According to the study of adsorption in BEEF-vdW (on RPBE's structures), the (0001) facet of Ti2Au2C (P-3m1, no. 164) (slab: large) has a standard deviation of the fluorine adsorption energy over the BEEF-vdW ensemble of 0.21 eV.
According to the study of adsorption in BEEF-vdW (on RPBE's structures), the (001) surface of NbSi2 (C222) (slab: large) has a standard deviation of the fluorine adsorption energy over the BEEF-vdW ensemble of 0.25 eV.